Simulation summary

According to HSE06, tetragonal Ba2O6SnTi (P4/mmm) (at 8 GPa) has a theoretical smallest direct gap of 3.456 eV.